{"formula": "C15 NbCo₂", "sg": "Fd-3m", "case": "Sb atom occupying a Nb lattice site, 1 out of 8", "xc": "TM", "DOS within ~0.4 eV of E_F [states/eV per atom]": 1.446}
{"formula": "NaAgAlBS₄", "sg": "C2", "xc": "MACE-MPA-0 (machine-learned potential)", "average volume per atom [Å^3/atom]": 19.6}
{"formula": "Y6GeTe3Se2", "sg": "C2/m", "xc": "SevenNet-0 (machine-learned potential)", "formation energy from the elements [eV per atom]": -1.51}
{"formula": "In4GaAsSb4", "sg": "Imm2", "case": "(100) surface, 9.0 Å film", "xc": "BEEF-vdW", "CBM depth below vacuum [eV]": 4.23}
{"formula": "SrAlSiH", "case": "(11-20)-cut slab, ≈8 Å thick, H → Br substitution at the outermost H sites", "xc": "PBEsol", "thickness excluding van der Waals radii [angstrom]": 10.09, "nearest-neighbour separation between a substitutional atom and the host film [angstrom]": 2.418}
{"formula": "TiZrCN", "sg": "R3m", "case": "neutral Ti-on-Zr antisite, 28-atom supercell, referenced to the pure elements", "xc": "SG4", "remark": "doubtful: it includes the strain energy of another functional's geometry", "E_form [eV]": 0.37}
{"formula": "Mn₃Pt₂Ni₅", "sg": "Pmmm", "case": "(110) face, 6.3 Å thick film", "xc": "PBEsol", "surface energy γ [J/m2]": 2.08}
{"formula": "La₂Pt₂Ge₃", "sg": "P2₁/m", "case": "As atom occupying a Ge lattice site (3-fold site), 1 out of 12", "xc": "PBEsol", "substitution energy E_sub [eV]": -0.29}
{"formula": "KGeF₂Cl", "sg": "P2₁/m", "case": "(010) face, 5.9 Å thick film", "xc": "vdW-DF-C09", "CBM depth below vacuum [eV]": 1.98}
{"formula": "Mg₂AuIn", "sg": "P4/mmm", "case": "neutral Au-site vacancy, 32-atom host supercell", "xc": "r2SCAN", "DOS within ~0.4 eV of E_F [states/eV per atom]": 0.329}
{"formula": "CoPt₂", "sg": "I4/mmm", "xc": "r²SCAN+rVV10", "DOS within ~0.2 eV of E_F [states/eV per atom]": 0.669, "average electron speed at the Fermi level [10⁵ m/s]": 5.474, "spin polarisation of the electronic states near the Fermi level [%]": -49.13, "largest on-site spin moment [μB]": 2.245}
{"formula": "TaNiGa", "case": "(110)-cut slab, ≈12 Å thick, Ga → In substitution at the outermost Ga sites", "xc": "PBEsol", "DOS within ~0.2 eV of E_F [states/eV per atom]": 0.627}
{"formula": "MnPd2Ga", "sg": "P4/mmm", "case": "neutral Ga vacancy, 32-atom cell, from the pure elements", "xc": "PBEsol", "E_form [eV]": 2.01}
{"formula": "ZrNi₂Si₂", "sg": "I4/mmm", "case": "In atom occupying a Si lattice site, 1 out of 10", "xc": "r²SCAN+SOC", "remark": "doubtful: it includes the strain energy of another functional's geometry", "substitution energy E_sub [eV]": 2.40}
{"formula": "ErAl₃C₃", "sg": "P6₃/mmc", "case": "neutral Al-site vacancy (3-fold site), 42-atom supercell, referenced to the pure elements", "xc": "SevenNet-l3i5 (machine-learned potential)", "E_form [eV]": 4.97}
{"formula": "B₅P₂AsSb₂", "sg": "C2", "case": "(100) face, 11.5 Å thick film", "xc": "PBEsol", "surface energy γ [J/m2]": 1.88}
{"formula": "ScZrN₂", "sg": "R-3m", "case": "(10-10) face, 9.2 Å thick film", "xc": "PBEsol", "calculated band gap E_g [eV]": 0.00}
{"formula": "CsKTaBr₄I₂", "sg": "I-4m2", "xc": "TM", "formation energy from the elements [eV per atom]": -1.38}
{"formula": "TaSiC₂", "sg": "R3m", "case": "neutral C-site vacancy (site 3 of 8), 48-atom supercell, referenced to the pure elements", "xc": "r2SCAN", "E_form [eV]": 2.59}
{"formula": "CsIF₆", "sg": "R-3", "case": "(11-20) face, 4.1 Å thick film", "xc": "r²SCAN+SOC", "calculated minimum vertical band gap [eV]": 3.919}
{"formula": "Y₃Pt₂AgIn₃", "sg": "P-62m", "xc": "r2SCAN", "unit-cell parameter a [angstrom]": 7.746, "c [angstrom]": 3.816, "mass per unit volume [g/cm³]": 9.288, "mean nearest-neighbour (NN) spacing [angstrom]": 2.893, "minimum interatomic distance [angstrom]": 2.806}
{"formula": "W2CoPt", "sg": "I4/mmm", "case": "neutral Co vacancy, 36-atom cell", "xc": "r²SCAN+rVV10", "DOS within ~0.4 eV of E_F [states/eV per atom]": 0.636}
{"formula": "L12 Pt₃In", "case": "Bi atom occupying a Pt lattice site, 4.17% Bi doping", "xc": "PBEsol", "DOS within ~0.4 eV of E_F [states/eV per atom]": 0.505}
{"formula": "Fe4Pt2Pd3", "sg": "C2/m", "case": "(100) surface, 8.0 Å film", "xc": "HSE06", "net spin moment [Bohr magnetons per atom]": 1.70}